First-principles data

Compound; Symmetry; System; Method; Remark; Result
hexagonal Lu (lutetium); P6_3/mmc; -; MACE-MPA-0 (machine-learned potential); without LO-TO splitting; highest phonon wavenumber at q = 0 (without LO–TO splitting) 71 cm⁻¹
perovskite barium zirconium sulfide; -; -1.5% biaxial strain in the (010) plane; DFT (PBE); -; "longest center-to-vertex distance in the Ba coordination polyhedron 3.437 Å; out-of-plane strain ε⊥ for the (010) orientation 1.121 %"